[DFT (r2SCAN)] Sr₂Pd₃Ge (#166): σ_abs/V for a small spherical nanoparticle in water at λ = 400–700 nm = 25 μm²/μm³, σ_abs/V for a small spherical nanoparticle in water at λ = 700–1350 nm = 6.5 μm²/μm³
[DFT (r2SCAN)] Ti3WIr2 (Cmmm): σ_abs/V for a small spherical nanoparticle in water at λ = 400–700 nm = 10 μm²/μm³, σ_abs/V for a small spherical nanoparticle in water at λ = 700–1350 nm = 2.6 μm²/μm³
[DFT (r2SCAN)] V₁₃Rh₃ (#38): σ_abs/V for a small spherical nanoparticle in water at λ = 400–700 nm = 9.9 μm²/μm³, σ_abs/V for a small spherical nanoparticle in water at λ = 700–1350 nm = 3.2 μm²/μm³
[DFT (r2SCAN)] Y₂Mg (#123): σ_abs/V for a small spherical nanoparticle in water at λ = 400–700 nm = 20 μm²/μm³, σ_abs/V for a small spherical nanoparticle in water at λ = 700–1350 nm = 7.1 μm²/μm³
[DFT (r2SCAN)] InHfS₂ (#166): σ_abs/V for a small spherical nanoparticle in water at λ = 400–700 nm = 25 μm²/μm³, σ_abs/V for a small spherical nanoparticle in water at λ = 700–1350 nm = 6.1 μm²/μm³
[DFT (r2SCAN)] LaYAu (#38): σ_abs/V for a small spherical nanoparticle in water at λ = 400–700 nm = 23 μm²/μm³, σ_abs/V for a small spherical nanoparticle in water at λ = 700–1350 nm = 5.2 μm²/μm³
[DFT (r2SCAN)] Ca4IrZn3 (Pmm2): σ_abs/V for a small spherical nanoparticle in water at λ = 400–700 nm = 30 μm²/μm³, σ_abs/V for a small spherical nanoparticle in water at λ = 700–1350 nm = 6.6 μm²/μm³
[DFT (r2SCAN)] PdInSn (#216): σ_abs/V for a small spherical nanoparticle in water at λ = 400–700 nm = 11 μm²/μm³, σ_abs/V for a small spherical nanoparticle in water at λ = 700–1350 nm = 6.2 μm²/μm³
[DFT (r2SCAN)] Mg₂Fe₃Ge (#194): σ_abs/V for a small spherical nanoparticle in water at λ = 400–700 nm = 13 μm²/μm³, σ_abs/V for a small spherical nanoparticle in water at λ = 700–1350 nm = 4.4 μm²/μm³
[DFT (r2SCAN)] hexagonal Mn₃Sn: σ_abs/V for a small spherical nanoparticle in water at λ = 400–700 nm = 17 μm²/μm³, σ_abs/V for a small spherical nanoparticle in water at λ = 700–1350 nm = 5.6 μm²/μm³
[DFT (r2SCAN)] HfNbSn (P4/nmm): σ_abs/V for a small spherical nanoparticle in water at λ = 400–700 nm = 13 μm²/μm³, σ_abs/V for a small spherical nanoparticle in water at λ = 700–1350 nm = 5.3 μm²/μm³
[DFT (r2SCAN)] Ca₂YRh₉ (#166): σ_abs/V for a small spherical nanoparticle in water at λ = 400–700 nm = 13 μm²/μm³, σ_abs/V for a small spherical nanoparticle in water at λ = 700–1350 nm = 3.4 μm²/μm³
[DFT (r2SCAN)] BaMgPdSn₂ (#129): σ_abs/V for a small spherical nanoparticle in water at λ = 400–700 nm = 21 μm²/μm³, σ_abs/V for a small spherical nanoparticle in water at λ = 700–1350 nm = 9.2 μm²/μm³
[DFT (r2SCAN)] SrRhCuGe₂ (#119): σ_abs/V for a small spherical nanoparticle in water at λ = 400–700 nm = 22 μm²/μm³, σ_abs/V for a small spherical nanoparticle in water at λ = 700–1350 nm = 9.0 μm²/μm³
[DFT (r2SCAN)] Pd2Zn6Al (C2/m): σ_abs/V for a small spherical nanoparticle in water at λ = 400–700 nm = 14 μm²/μm³, σ_abs/V for a small spherical nanoparticle in water at λ = 700–1350 nm = 3.9 μm²/μm³
[DFT (r2SCAN)] YTi₂Rh₃ (#123): σ_abs/V for a small spherical nanoparticle in water at λ = 400–700 nm = 12 μm²/μm³, σ_abs/V for a small spherical nanoparticle in water at λ = 700–1350 nm = 4.7 μm²/μm³
[DFT (r2SCAN)] SrNb₃S₆ (#193): σ_abs/V for a small spherical nanoparticle in water at λ = 400–700 nm = 6.8 μm²/μm³, σ_abs/V for a small spherical nanoparticle in water at λ = 700–1350 nm = 0.44 μm²/μm³
[DFT (r2SCAN)] SmCr₂Si₂ (#139): σ_abs/V for a small spherical nanoparticle in water at λ = 400–700 nm = 12 μm²/μm³, σ_abs/V for a small spherical nanoparticle in water at λ = 700–1350 nm = 5.3 μm²/μm³
[r2SCAN+rVV10] La₃AlC₃ (#51): σ_abs/V for a small spherical nanoparticle in water at λ = 400–700 nm = 23 μm²/μm³, σ_abs/V for a small spherical nanoparticle in water at λ = 700–1350 nm = 7.5 μm²/μm³
[r2SCAN+rVV10] La₃GaBr₃ (#221): σ_abs/V for a small spherical nanoparticle in water at λ = 400–700 nm = 32 μm²/μm³, σ_abs/V for a small spherical nanoparticle in water at λ = 700–1350 nm = 10 μm²/μm³
[DFT (r2SCAN)] La₄Ag₃Au₂ (#164): σ_abs/V for a small spherical nanoparticle in water at λ = 400–700 nm = 27 μm²/μm³, σ_abs/V for a small spherical nanoparticle in water at λ = 700–1350 nm = 5.7 μm²/μm³
[DFT (r2SCAN)] MgMnCo₂C (#123): σ_abs/V for a small spherical nanoparticle in water at λ = 400–700 nm = 16 μm²/μm³, σ_abs/V for a small spherical nanoparticle in water at λ = 700–1350 nm = 6.1 μm²/μm³
[DFT (r2SCAN)] LaMg₂Ag₃ (#123): σ_abs/V for a small spherical nanoparticle in water at λ = 400–700 nm = 20 μm²/μm³, σ_abs/V for a small spherical nanoparticle in water at λ = 700–1350 nm = 3.7 μm²/μm³
[DFT (r2SCAN)] Sc₂MgIr₂ (#71): σ_abs/V for a small spherical nanoparticle in water at λ = 400–700 nm = 14 μm²/μm³, σ_abs/V for a small spherical nanoparticle in water at λ = 700–1350 nm = 6.2 μm²/μm³